Computed values

rhombohedral Nb₂CoNiSi₂ [R-3m] | AM05 (remark: doubtful) | density of states within about 0.2 eV of the Fermi level 0.495 states/eV per atom
Co5PdNi [Cm], -1% biaxial strain in the (001) plane | GGA-PBE | density of states within about 0.2 eV of the Fermi level 1.113 states/eV per atom | spin polarisation near the Fermi level -73.82 % | largest spin moment on one atom 1.777 μB | energy relative to the unstrained cell 2.121 meV/atom | mean in-plane stress, positive in tension -2.905 GPa
fluorite-type platinum dialuminide, using the PtGa₂ cell parameters | r2SCAN meta-GGA | density of states within about 0.2 eV of the Fermi level 0.377 states/eV per atom | mean Fermi velocity 10.38 10⁵ m/s
HfZrN2 [P4/mmm], -1% biaxial strain in the (001) plane | GGA-PBEsol | density of states within about 0.2 eV of the Fermi level 0.302 states/eV per atom | mean Fermi velocity 10.22 10⁵ m/s | energy relative to the unstrained cell 5.176 meV/atom | mean in-plane stress, positive in tension -7.116 GPa
cubic metallic silver [Im-3m] | rSCAN | density of states within about 0.2 eV of the Fermi level 0.271 states/eV per atom | mean Fermi velocity 14.58 10⁵ m/s
tetragonal Co₂Rh [I4/mcm] | GGA-PBE | density of states within about 0.2 eV of the Fermi level 1.192 states/eV per atom | spin polarisation near the Fermi level -36.36 % | largest spin moment on one atom 1.778 μB
V2SeP [P-6m2] | GGA-PBE | density of states within about 0.2 eV of the Fermi level 0.662 states/eV per atom | mean Fermi velocity 2.991 10⁵ m/s
monoclinic HfPdSe₂Te₂ [Pm] | PBE+D3(BJ) | density of states within about 0.2 eV of the Fermi level 0.330 states/eV per atom | Drude plasma energy (mean over directions) 2.180 eV | resistivity times mean free path, ρλ (mean over directions) 39.65 10⁻¹⁶ Ω m²
ReSSe, 2D form | r2SCAN meta-GGA | density of states within about 0.2 eV of the Fermi level 0.550 states/eV per atom
NbCr2Si6 [C222] | BLYP | density of states within about 0.2 eV of the Fermi level 0.448 states/eV per atom
orthorhombic CuPF₄ [Cmmm], under an applied pressure of 8 GPa | GGA-PBEsol | density of states within about 0.2 eV of the Fermi level 0.433 states/eV per atom | spin polarisation near the Fermi level -62.74 % | largest spin moment on one atom 0.171 μB
tetragonal Pb₂NbZrO₆ [P4/mmm] | DFT-LDA | density of states within about 0.2 eV of the Fermi level 0.373 states/eV per atom